First-principles data

| Compound | Symmetry | Method | Remark | Result |
|---|---|---|---|---|
| NaTaO3 (sodium metatantalate) | R3c, No. 161 | GGA-PBEsol | doubtful | directional harmonic mean hole mass ⟨1/m_h*⟩⁻¹ 4.084 m₀ |
| β-divanadium nitride | - | PET-OMat-S (machine-learned potential) | - | atomic volume 11 Å3/atom |